Simulation summary

| compound | symmetry | system | functional | remark | result |
|---|---|---|---|---|---|
| AlAsS3 | C2/m, #12 | holes | HSE06 + SOC | - | S at carrier concentration 1e+18 cm⁻³ and T = 300 K 651 μV/K; S at carrier concentration 1e+19 cm⁻³ and T = 300 K 453 μV/K; S at carrier concentration 1e+20 cm⁻³ and T = 300 K 255 μV/K; S at carrier concentration 1e+21 cm⁻³ and T = 300 K 64 μV/K |
| CdZn3Se4 | Amm2, #38 | electrons | HSE06 + SOC | - | S at carrier concentration 1e+18 cm⁻³ and T = 300 K -238 μV/K; S at carrier concentration 1e+19 cm⁻³ and T = 300 K -84 μV/K; S at carrier concentration 1e+20 cm⁻³ and T = 300 K -22 μV/K |
| Cu2CdSnTe3Se | Cm | holes | HSE06 + SOC | - | S at carrier concentration 1e+18 cm⁻³ and T = 300 K 405 μV/K; S at carrier concentration 1e+19 cm⁻³ and T = 300 K 219 μV/K; S at carrier concentration 1e+20 cm⁻³ and T = 300 K 97 μV/K; S at carrier concentration 1e+21 cm⁻³ and T = 300 K 32 μV/K |
| Ba2SeS | R-3m, #166 | electrons | HSE06 + SOC | - | S at carrier concentration 1e+18 cm⁻³ and T = 300 K -497 μV/K; S at carrier concentration 1e+19 cm⁻³ and T = 300 K -301 μV/K; S at carrier concentration 1e+20 cm⁻³ and T = 300 K -126 μV/K; S at carrier concentration 1e+21 cm⁻³ and T = 300 K -31 μV/K |
| Ca2PtO4 | Cmmm, #65 | electrons | r²SCAN + SOC | - | S at carrier concentration 1e+18 cm⁻³ and T = 300 K -675 μV/K; S at carrier concentration 1e+19 cm⁻³ and T = 300 K -477 μV/K; S at carrier concentration 1e+20 cm⁻³ and T = 300 K -283 μV/K; S at carrier concentration 1e+21 cm⁻³ and T = 300 K -116 μV/K |
| CuIrSiS4 | Imma, #74 | holes | HSE06 + SOC | - | S at carrier concentration 1e+18 cm⁻³ and T = 300 K 670 μV/K; S at carrier concentration 1e+19 cm⁻³ and T = 300 K 473 μV/K; S at carrier concentration 1e+20 cm⁻³ and T = 300 K 283 μV/K; S at carrier concentration 1e+21 cm⁻³ and T = 300 K 117 μV/K |
| BaNb2V2O11 | R-3m, #166 | electrons | r²SCAN + SOC | - | S at carrier concentration 1e+18 cm⁻³ and T = 300 K -521 μV/K; S at carrier concentration 1e+19 cm⁻³ and T = 300 K -327 μV/K; S at carrier concentration 1e+20 cm⁻³ and T = 300 K -164 μV/K; S at carrier concentration 1e+21 cm⁻³ and T = 300 K -72 μV/K |
| MgSiP2 (magnesium silicon phosphide) | Pna21, #33 | holes | HSE06 + SOC | - | S at carrier concentration 1e+18 cm⁻³ and T = 300 K 452 μV/K; S at carrier concentration 1e+19 cm⁻³ and T = 300 K 259 μV/K; S at carrier concentration 1e+20 cm⁻³ and T = 300 K 102 μV/K; S at carrier concentration 1e+21 cm⁻³ and T = 300 K 69 μV/K |
| CaBiO3 | R3, #146 | holes | r²SCAN + SOC | The undoped crystal's own electrons and holes change the coefficient by 10 μV/K or more up to 10¹⁹ per cm³ at 900 K, and the second set's often at heavier doping and lower temperature too. Those values hang on the gap, and on giving electrons and holes the same relaxation time. r2SCAN usually makes a gap too narrow. HSE06 gives these bands a gap of 1.66 eV | S at carrier concentration 1e+18 cm⁻³ and T = 300 K 718 μV/K; S at carrier concentration 1e+19 cm⁻³ and T = 300 K 520 μV/K; S at carrier concentration 1e+20 cm⁻³ and T = 300 K 322 μV/K; S at carrier concentration 1e+21 cm⁻³ and T = 300 K 125 μV/K |
| AgSnF5 | C2/c, #15 | holes | r²SCAN + SOC | The holes are so heavy that they may hop rather than move in bands, which the calculation assumes | S at carrier concentration 1e+18 cm⁻³ and T = 300 K 811 μV/K; S at carrier concentration 1e+19 cm⁻³ and T = 300 K 613 μV/K; S at carrier concentration 1e+20 cm⁻³ and T = 300 K 415 μV/K; S at carrier concentration 1e+21 cm⁻³ and T = 300 K 222 μV/K |
| Ba8Bi4OF2 | I4/mmm, #139 | holes | HSE06 + SOC | - | S at carrier concentration 1e+18 cm⁻³ and T = 300 K 338 μV/K; S at carrier concentration 1e+19 cm⁻³ and T = 300 K 161 μV/K; S at carrier concentration 1e+20 cm⁻³ and T = 300 K 49 μV/K |
| BaAg2GeSe3S | P1, #1 | holes | r²SCAN + SOC | The undoped crystal's own electrons and holes change the coefficient by 10 μV/K or more up to 10¹⁹ per cm³ at 900 K, and the second set's often at heavier doping and lower temperature too. Those values hang on the gap, and on giving electrons and holes the same relaxation time. r2SCAN usually makes a gap too narrow. HSE06 gives these bands a gap of 1.13 eV | S at carrier concentration 1e+18 cm⁻³ and T = 300 K 381 μV/K; S at carrier concentration 1e+19 cm⁻³ and T = 300 K 193 μV/K; S at carrier concentration 1e+20 cm⁻³ and T = 300 K 60 μV/K |